Computed values

| Crystal | Functional | Remark | 200 °C forward rate constant, log10(k/s⁻¹) | 300 °C forward rate constant, log10(k/s⁻¹) | 400 °C forward rate constant, log10(k/s⁻¹) | Common logarithm of the rate constant of the back reaction in s⁻¹ per site, at 300 °C and unit coverages | log10 of the reaction probability per incident gas molecule at 300 °C |
|---|---|---|---|---|---|---|---|
| reaction cyclo[CH(SiCl3)CHCHCHCH]* → cyclo[CH(SiCl2)CHCHCHCH]* + Cl* on Si-terminated hexagonal MoSi2(10-11) | harmonic transition-state theory on RPBE//rev-vdW-DF2 | the barrier may be too low, as DFT didn't follow the whole path | -2.9 | -0.1 | 1.8 | -1.9 | -17.5 |